Simulation summary

PdMnP in Pmmn, parallel spins by PBEsol → unit cell dimension a 3.622 Å, cell parameter along the b axis 3.626 Å, c-axis length 5.857 Å, mass per unit volume 8.303 g/cm³, ⟨dNN⟩ 2.276 Å
ZnNiN in P4/mmm by RPA@r²SCAN (remark: doubtful: it includes the strain energy of another functional's geometry) → formation energy 0.22 eV atom⁻¹